DFT results

With HSE06 + spin-orbit coupling, we obtain for free carriers (electrons) in Li2Se3Sn in Cc a Seebeck coefficient at 600 K and a carrier concentration of 1e+18 cm⁻³ of -473 μV K⁻¹, a Seebeck coefficient at 600 K and a carrier concentration of 1e+19 cm⁻³ of -282 μV K⁻¹, a Seebeck coefficient at 600 K and a carrier concentration of 1e+20 cm⁻³ of -136 μV K⁻¹ and a Seebeck coefficient at 600 K and a carrier concentration of 1e+21 cm⁻³ of -71 μV K⁻¹.